Simulation summary

## orthorhombic Ba2LaInSe5 (space group No. 36)
DFT-HSE06 results
calculated band gap: 1.9 eV

## triclinic Mg2CdWO6 (space group No. 2)
DFT-HSE06 results
calculated band gap: 4.2 eV

## triclinic Cs8Cu16PdV7Se32 (space group No. 1)
DFT-HSE06 results
calculated band gap: 0.8 eV

## Cu2BeSiTe4 (space group I-42m)
DFT-HSE06 results
calculated band gap: 0.8 eV

## CaGeO3 perovskite (space group Pnma)
r²SCANh results
calculated band gap: 3.8 eV

## trigonal ordered AgGa0.5Al0.5O2 (space group No. 164)
DFT-HSE06 results
calculated band gap: 2.5 eV

## CaZn2As2 (space group P-3m1)
DFT-HSE06 results
calculated band gap: 1.3 eV

## monoclinic Lu4MnS7 (space group No. 8)
DFT-HSE06 results
calculated band gap: 1.8 eV

## tetragonal ordered Cu2Mg0.125Zn0.875GeS4 (space group No. 111)
r²SCANh results
calculated band gap: 1.6 eV

## rhombohedral CsSbF6 (space group No. 148)
DD-r²SCANH with spin-orbit coupling results
calculated band gap: 11.5 eV

## OsPt3Si4 (space group Pm)
DFT-r2SCAN results
calculated band gap: 0.0 eV

## MnFeO(BO3) (space group Pnma)
r²SCAN+U results
calculated band gap: 0.8 eV

## InWO4 (space group Cmmm)
DFT-r2SCAN results
calculated band gap: 0.8 eV

## rhombohedral Ca8In15SbO32 (space group No. 166)
r²SCANh results
calculated band gap: 1.7 eV

## orthorhombic Er2GaS (space group No. 63)
DFT-r2SCAN results
remark: 4f levels left out
calculated band gap: 0.0 eV

## bilayer Ruddlesden-Popper Sr3Mo2O7
DFT-PBEsol results
calculated band gap: 0.0 eV

## spinel Sn3N4
DFT-HSE06 results
calculated band gap: 1.7 eV
expt.: band gap 1.6 eV (γ, spinel, direct, approximate)

## tetragonal ordered GaSb0.5P0.5 (space group No. 122)
DD-r²SCANH with spin-orbit coupling results
calculated band gap: 1.5 eV

## tetradymite-type Bi2Te2Se (space group R-3m)
DFT-HSE06 results
calculated band gap: 0.8 eV
expt.: band gap 0.3 eV (n-type)

## triclinic Cd15AuO8Te8 (space group No. 1)
DFT-HSE06 results
calculated band gap: 0.6 eV

## tetragonal Rb16Fe15TiF48 (space group No. 139)
r²SCAN+U results
calculated band gap: 1.2 eV

## chalcopyrite ZnSiAs2
DFT-HSE06 results
calculated band gap: 1.8 eV
expt.: band gap 1.74 eV (chalcopyrite, 298 K, pseudodirect)

## orthorhombic Sr5Ga6O14 (space group No. 36)
DFT-HSE06 results
calculated band gap: 4.7 eV

## tetragonal ordered Mg0.0625Cd0.6875Zn0.25Se (space group No. 121)
DFT-HSE06 results
calculated band gap: 1.8 eV